Simulation summary

compound, system, functional, remark, result
reaction Ru(cyclo[C(CHCH3)CHCHCHCH])(dmpd)* → Ru(dmpd)* + cyclo[C(CHCH3)CHCHCHCH]* on Ru(10-11), "dmpd: 2,4-dimethylpentadienyl", harmonic transition-state theory on rev-vdW-DF2, "this method missed its lab check on barriers; the barrier may be too low, as DFT didn't follow the whole path; the saddle is mainly another motion than the bond's breaking", "300 °C reverse rate constant per site at unit coverages, log10(k/s⁻¹) 1.3"
NH3* + O* → NH2* + OH* on Si-terminated tetragonal MoSi2(112), -, harmonic transition-state theory on r2SCAN+rVV10//rev-vdW-DF2, "the same calculation in rev-vdW-DF2 missed its lab check on barriers; the surface itself rearranges; the barrier may be too low, as DFT didn't follow the whole path", "300 °C reverse rate constant per site at unit coverages, log10(k/s⁻¹) 4.7"
Mo(C2H4)I3* → MoI3* + C2H4* on Mo(110), -, harmonic transition-state theory on r2SCAN+rVV10//rev-vdW-DF2, "the same calculation in rev-vdW-DF2 missed its lab check on barriers; a bond is so stretched that an adsorbate may be little more than its pieces; the barrier may be far too high, as the path may not begin at the reactant's lowest pose; only an estimate, as no saddle converged", "300 °C reverse rate constant per site at unit coverages, log10(k/s⁻¹) 4.2"
reaction Mo(N(CH3)2)(NH)* → Mo(HN(CH3)2)N* on Mo/N-terminated β-Mo2N(001), -, harmonic transition-state theory on optB88-vdW//rev-vdW-DF2, the same calculation in rev-vdW-DF2 missed its lab check on barriers; the program warned about an electronic state, log10 of the reverse rate constant in s⁻¹ at 300 °C 1.5
TaHCl4* + H* → TaCl4* + H2* on Al-terminated Al3Ta(110), -, harmonic transition-state theory on optB88-vdW//rev-vdW-DF2, the same calculation in rev-vdW-DF2 missed its lab check on barriers; the program warned about an electronic state, "300 °C reverse rate constant per site at unit coverages, log10(k/s⁻¹) -0.7"
reaction HCl* → Cl* + H* on Al-terminated θ-CuAl2(001) precovered with 9.6 Cl per nm², supercell area of 1.46 nm², harmonic transition-state theory on RPBE//rev-vdW-DF2, the surface itself rearranges; an adsorbed state may be short-lived; the layer has a lower arrangement that the search missed; may include a further rebuilding of the surface, "300 °C reverse rate constant per site at unit coverages, log10(k/s⁻¹) 0.2"
dissociation of adsorbed SiI2CH3 into adsorbed CH3 and SiI2 on the Si-terminated (112) surface of tetragonal WSi2, -, harmonic transition-state theory on rev-vdW-DF2, "this method missed its lab check on barriers; a pose with a barely broken bond is lower; only an estimate, as no saddle converged", "300 °C reverse rate constant per site at unit coverages, log10(k/s⁻¹) 1.4"
reaction Rh(C2H5)F5* + H* → RhF5* + C2H6* on the Al/Rh-terminated RhAl(110) surface, -, harmonic transition-state theory on rev-vdW-DF2, "this method missed its lab check on barriers; the program warned about an electronic state; only an estimate, as no saddle converged; a reactant or product has no intact minimum", "300 °C reverse rate constant per site at unit coverages, log10(k/s⁻¹) -14.5"